r²SCAN+U predicts that Y2NiPdO6 in No. 14 has a b-axis electron effective mass of 2.6 m0, an effective mass mn* for electrons 12° away from the a axis of 8.5 m0 and an electron effective mass at 12° from the normal to the ab plane of 18 m0.